DFT results

Formula  System  Functional  Remark  Result
indium gallium oxide (amorphous, 2 In per 1 Ga)  In atom (bonded to 5 O and 1 H; to 6 O without the defect; 2.17 Å from the defect) at an O vacancy holding one H (charge +1; as H on metal; the missing O was bonded to 2 In and 1 Ga; nearest metals Ga at 1.9 Å, In at 2.1 Å, In at 2.2 Å, In at 3.4 Å and In at 3.6 Å)  r2SCAN meta-GGA  such values missed their lab check, which had only other elements; a learned potential made the glass  indium-115 quadrupolar coupling C_Q -321 MHz; EFG asymmetry parameter η 0.34
indium gallium oxide (amorphous, 1 In per 2 Ga)  O atom (neighbours Ga at 1.78 Å (which has 4 O), In at 1.97 Å (4 O); 2.92 Å from the defect) at an O vacancy (charge 0; the missing O was bonded to 2 In and 1 Ga; nearest metals In at 1.8 Å, Ga at 1.8 Å, In at 2.5 Å, Ga at 3.6 Å and Ga at 3.6 Å)  LAK on r²SCAN geometries  such values missed their lab check; a learned potential made the glass  NQCC C_Q for ¹⁷O -6.86 MHz; EFG asymmetry parameter η 0.26
amorphous indium gallium zinc oxide with an atomic ratio of In:Ga:Zn = 3:1:1  O atom (neighbours In at 2.12 Å (which has 5 O), In at 2.15 Å (5 O), In at 2.18 Å (6 O), In at 2.36 Å (6 O)), defect-free, quenched sample 5, 1 eV broadening, energy scale calibrated to ZnO's measured peak  LAK with a full core hole on r²SCAN geometries  such values missed their lab check; a learned potential made the glass  O K-edge onset energy (σ = 0.25 Mb) 531.45 eV; O K-edge XAS centroid (528–548 eV) 538.30 eV; energy of the 1st of 3 peaks in the oxygen K-edge X-ray absorption spectrum 532.9 eV; O K-edge NEXAFS peak energy (2nd peak out of 3) 539.7 eV; O K-edge absorption peak energy (3rd of 3 peaks) 546.5 eV
gas-phase oxidative-addition pathway from RhCl(CO) + SiHCl₃ to RhH(SiCl₃)Cl(CO)  -  ωB97X-D3(BJ)  -  ΔS of reaction at 1 bar and 298 K -160.3 J/(mol K); ΔZPE_rxn 4.0 kJ mol⁻¹